| Formula | System | Theory | Remark | Result |
|---|---|---|---|---|
| low quartz (silica) | Ge on the Si site paired with C on the O site, charge -1, spin 1/2, about C1 symmetry, nucleus: O with 2 Si at 1.60 to 1.65 Å, 2.81 Å from the atom with the most spin | PBEsol on HSE06 geometries | - | ¹⁷O isotropic hyperfine coupling constant -6.46 MHz; b(¹⁷O) in A∥ = a + 2b -5.76 MHz; e²qQ/h for ¹⁷O -4.74 MHz; site spin magnetisation (Voronoi-cell integration) 0.035 electrons |
| m-hafnium oxide | In on the Hf site, charge +1, spin 1, about C1 symmetry, nucleus: O with 3 Hf at 2.04 to 2.16 Å, 2.65 Å from the atom with the most spin | DD-PBE0 on HSE06 geometries | a lower, rearranged state exists | ¹⁷O isotropic hyperfine coupling constant -6.63 MHz; b(¹⁷O) in A∥ = a + 2b -7.85 MHz; e²qQ/h for ¹⁷O -1.70 MHz; site spin magnetisation (Voronoi-cell integration) 0.091 electrons |
| α-alumina | H interstitial paired with C on the O site, charge 0, spin 1/2, about C1 symmetry, nucleus: O with 4 Al at 1.84 to 2.04 Å, 2.59 Å from the atom with the most spin | r2SCAN on HSE06 geometries | in a test radical the isotropic part was over 25% off the all-electron value | ¹⁷O isotropic hyperfine coupling constant -25.8 MHz; b(¹⁷O) in A∥ = a + 2b -7.38 MHz |